## CsRbMg2P2 (space group P4/nmm)
r2SCAN results
modulus of rigidity: 19 GPa
E-modulus: 45 GPa

## Cs4In3AlSi2P8 (space group P222)
r2SCAN+rVV10 results
modulus of rigidity: 21 GPa
E-modulus: 52 GPa